DFT results

| Formula | Space group | System | Functional | Remark | Result |
|---|---|---|---|---|---|
| ZrAgGa2 | P4/mmm | +3% biaxial strain in the (001) plane | r2SCAN meta-GGA | - | density of states within about 0.2 eV of the Fermi level 0.339 states/eV per atom; mean Fermi velocity 6.865 10⁵ m/s; mean in-plane stress, positive in tension 4.468 GPa |
| ordered ScAl0.25Ga0.75 | Cm, no. 8 | at p = 10 GPa | SG4 | - | density of states within about 0.2 eV of the Fermi level 1.029 states/eV per atom |
| WCo5 | P-62m, no. 189 | at the lattice parameters of CuCo5 | AM05 | - | density of states within about 0.2 eV of the Fermi level 1.178 states/eV per atom; spin polarisation near the Fermi level -19.52 %; largest spin moment on one atom 0.703 μB |
| BAl2PAs2 | Immm, no. 71 | - | r2SCAN+SOC | - | density of states within about 0.2 eV of the Fermi level 0.356 states/eV per atom |
| CaZrPt2 | P4/mmm | - | MS0 | doubtful | density of states within about 0.2 eV of the Fermi level 0.534 states/eV per atom; mean Fermi velocity 5.579 10⁵ m/s |
| Nb4Ru3Al | P4/mmm | - | HSE06 hybrid DFT | - | density of states within about 0.2 eV of the Fermi level 0.536 states/eV per atom |
| AgAl5 | P-3m1 | - | OFR2 | - | density of states within about 0.2 eV of the Fermi level 0.385 states/eV per atom |
| NbV2C2 | R-3m, no. 166 | - | DFT-LDA | - | density of states within about 0.2 eV of the Fermi level 0.512 states/eV per atom |
| Ti6Ga2C | P4/mmm, no. 123 | ε_[001] = -2%, uniaxial | HSE06 hybrid DFT | - | density of states within about 0.2 eV of the Fermi level 0.641 states/eV per atom; energy relative to the unstrained cell 3.236 meV/atom; uniaxial stress, positive in tension -3.429 GPa |
| HfPtAgCu | I-4m2, no. 119 | - | HSE06 hybrid DFT | - | density of states within about 0.2 eV of the Fermi level 0.288 states/eV per atom; mean Fermi velocity 4.398 10⁵ m/s |
| AuCu | P213, no. 198 | - | r2SCAN meta-GGA | - | density of states within about 0.2 eV of the Fermi level 0.325 states/eV per atom |
| La2ZnSn | Pmm2 | - | r2SCAN+rVV10 | - | density of states within about 0.2 eV of the Fermi level 0.591 states/eV per atom; mean Fermi velocity 3.090 10⁵ m/s |
| InBiO2 | P63/mmc, no. 194 | - | SCAN | - | density of states within about 0.2 eV of the Fermi level 0.127 states/eV per atom |
| Ga2B3As3Sb2 | Imm2, no. 44 | - | r2SCAN+D4 | - | density of states within about 0.2 eV of the Fermi level 0.044 states/eV per atom |
| Pt3TeS5 | Cm | - | r2SCAN meta-GGA | - | density of states within about 0.2 eV of the Fermi level 0.072 states/eV per atom |
| ordered TaTiGe0.5Si0.5 | P4mm, no. 99 | - | r2SCAN meta-GGA | - | density of states within about 0.2 eV of the Fermi level 0.526 states/eV per atom; Drude plasma energy (mean over directions) 4.133 eV; Drude plasma energy (in the basal plane) 4.665 eV; resistivity times mean free path, ρλ (mean over directions) 13.79 10⁻¹⁶ Ω m²; resistivity times mean free path, ρλ (in the basal plane) 10.86 10⁻¹⁶ Ω m²; resistivity times mean free path, ρλ (along c) 29.90 10⁻¹⁶ Ω m² |